First-principles data

We ran r2SCAN on MnRh2Si (space group Fm-3m, cubic) and found that its magnetization M is 1.25 μ_B/atom.

When CsEuS2 (space group P63/mmc) is calculated with r²SCAN+rVV10, the magnetization M is 1.50 μ_B/atom.

We ran r2SCAN on AuPd2Fe (space group R3m, rhombohedral) and found that its magnetization M is 0.95 μ_B/atom.

We ran r²SCAN+rVV10 on SnPuNaBr6 (space group P-31c, trigonal) and found that its magnetization M is 0.56 μ_B/atom.

We ran r2SCAN on MnHf (space group Fd-3m, cubic) and found that its magnetization M is 0.01 μ_B/atom.

When CeTlK2Cl6 (space group P2_1/c, monoclinic) is calculated with r²SCAN+U, the magnetization M is 0.10 μ_B/atom.

When CuAgAsO4 (space group I-4, tetragonal) is calculated with r2SCAN, the magnetization M is 0.00 μ_B/atom.

When CaCoC2 (space group Cc) is calculated with r2SCAN, the magnetization M is 0.25 μ_B/atom.

When BaMg2NiGa (space group P4/mmm) is calculated with r2SCAN, the magnetization M is 0.18 μ_B/atom.

We ran r²SCAN+rVV10 on La5Ge2Sb2 (space group Cmce, orthorhombic) and found that its magnetization M is 0.08 μ_B/atom.

We ran r2SCAN on AgNi6Sc12 (space group Im-3, cubic) and found that its magnetization M is 0.18 μ_B/atom.

When lukechangite-(Ce) (Na3Ce2C4O12F) is calculated with r²SCAN+U, the magnetization M is 0.09 μ_B/atom.